orthorhombic W6PCl17 (Imm2, no. 44) / rVV10 (remark: doubtful: a missing or small moment may come from starting with too little spin, or none) / calculated widest gap near the Fermi level: 0.294 eV / calculated gap between filled and empty levels: 0.000 eV
hexagonal Sc4CuC2Sb (P-6m2, no. 187), Sn_Sb center, 1 in 4 / PBEsol (remark: doubtful: this method may have relaxed the cell to another structure than the given one) / density of states within about 0.4 eV of the Fermi level: 0.475 states/eV per atom
hexagonal PtAs(10-10) (P63/mmc, no. 194), 6.7 Å film / r²SCAN / mean distance to the nearest neighbour: 2.551 Å / distance between the film's outermost nuclei: 5.326 Å / shortest distance between two atoms: 2.530 Å
Mg2Ge (P31m) / r²SCAN / density of states within about 0.4 eV of the Fermi level: 0.189 states/eV per atom
TaSn2Se6, free-standing 2D crystal / r²SCAN+SOC / density of states within about 0.4 eV of the Fermi level: 0.235 states/eV per atom
tetragonal ordered Ba0.5Sr0.5WO4 (I-4m2, no. 119), neutral Va_O center (site 1 of 2), 36-atom cell, from the pure elements / r²SCAN / defect formation energy: 5.45 eV
monoclinic PtGeS4 (P2/m, no. 10) / HSE06+D3 / calculated band gap: 1.97 eV
orthorhombic V5W3 (Cmmm, no. 65) / r²SCAN / density of states within about 0.4 eV of the Fermi level: 1.095 states/eV per atom / shear modulus (Hill average): 70.15 GPa / Young's modulus (Hill average): 191.7 GPa / Poisson's ratio (Hill average): 0.366 / longitudinal speed of sound in a polycrystal: 5.319 km/s / transverse speed of sound in a polycrystal: 2.444 km/s
trigonal Al2NP (P3m1, no. 156), Sn_P center (site 2 of 2), 1 in 8 / PBEsol (remark: doubtful) / net spin moment of the cell: 0.102 μB / largest spin moment on one atom: 0.006 μB
CsYCdBr6 (P312), (11-20) surface, 3.6 Å film / PBEsol / ionization energy: 6.38 eV
Nb2SSeTe2 (P3m1), neutral Se-on-Te antisite (site 1 of 2), 24-atom cell / r²SCAN-L (remark: doubtful: the cells may differ in a second way, such as a distortion that only some of them made, so their differences needn't come from the stated change) / density of states within about 0.4 eV of the Fermi level: 0.636 states/eV per atom
ZrNi2Si2 (I4/mmm), (100) surface, 9.3 Å film / vdW-DF-cx / work function: 4.40 eV